Simulation summary

At the PET-OMAD-S (machine-learned potential) level, HfMo2N6Ti2Zr in Pm (-1% biaxial strain in the (001) plane) shows a strain-induced change in total energy of 2.363 meV atom⁻¹ and a mean in-plane stress (negative in compression) of -3.702 GPa. At the HSEsol level, an ultrathin sheet of CrMoO6 shows a computed band gap of 2.45 eV. According to PBEsol, Ba2ScTaO6 in P4/mmm (remark: without LO-TO splitting) has a top zone-centre optical mode of 750 cm^-1. According to PBE, Ge3Pb3STe5 in Pmmm has an average volume per atom of 30.6 Å3/atom. According to rev-vdW-DF2, MoSnTe4 in P-6m2 has an average volume per atom of 28.0 Å3/atom. At the HSE06@PBE level, Ag2NbO6Ta in R3 (+2% biaxial strain in the (0001) plane) shows a computed band gap of 3.79 eV. At the PBE level, CCr2GeMn in I4/mcm shows an enthalpy of formation of -0.04 eV per atom. At the PBE level, inverse spinel magnesium gallium oxide in Imma (remark: doubtful: the differences between the cells may be largely numerical noise or rounding) shows an effective mass of electrons of 0.26 m0. At the PBE level, CoCu in C2/m (+0.8% uniaxial strain along [100]) shows a net magnetization of 0.80 μ_B/atom. At the Stillinger-Weber (force field) level, Cd2STe in P3m1 (+2% biaxial strain in the (0001) plane) (remark: without LO-TO splitting) shows a top zone-centre optical mode of 338 cm^-1. At the r2SCAN+rVV10 level, As4S3Te3 in Immm (at 2 GPa) shows a density of states within about 0.2 eV of the Fermi energy of 0.454 states/eV per atom. At the BLYP level, MgZn13 in Fm-3c (on the lattice of NaZn13) shows a computed band gap of 0.00 eV.